r²SCAN+rVV10 run on C4H4CuIN2S (P-1) finished: elastic constant (C44) = 14.6 GPa, elastic constant (C55) = 7.5 GPa, elastic constant (C66) = 11.7 GPa, elastic constant (C14) = -1.4 GPa, elastic constant (C15) = -0.6 GPa, elastic constant (C16) = -2.7 GPa
r2SCAN meta-GGA run on PbBi6O20P4 (P-1) finished: elastic constant (C44) = 49.4 GPa, elastic constant (C55) = 40.5 GPa, elastic constant (C66) = 28.5 GPa, elastic constant (C14) = 0.3 GPa, elastic constant (C15) = -21.6 GPa, elastic constant (C16) = -5.0 GPa